According to r²SCAN+rVV10, the reaction NH3(g) → NH2* + H* (dissociative adsorption) at two neighbouring rebonded atoms at a step's foot (bare Si and bare Si) on adsorbate-free Si(001)-2×1 with SB steps in the rebonded configuration (periodic surface cell, 4.73 nm²) (remark: not checked against measurements; other bonds change too; the steps were kept buckled, though a level form with spins is lower in some methods) has a ΔE_ads before reaction (negative if bound) of -1.67 eV and an energy change on going from the separated reactants to the product of -2.56 eV.
According to r²SCAN+rVV10, the etch step (*O)3SiF + CF3(g) → (*O)2SiF• + *OCF3 (CF3• breaking the Si-O back bond, from the O side) on α-cristobalite SiO2(101) with an F coverage of 4.9 nm⁻² (1.63 nm^2 surface supercell) (remark: not checked against measurements) has an adsorption energy of the reactant in the initial state, negative when bound of -0.23 eV and a minimum ΔE_rxn over the sites sampled (separated reactants → product) of 1.54 eV.